{"formula": "CsGaS2-mC16", "xc": "r²SCAN+rVV10", "density [g/cm³]": 3.67, "energy above competing phases [meV/atom]": 26, "cohesive energy [eV/atom]": 3.75}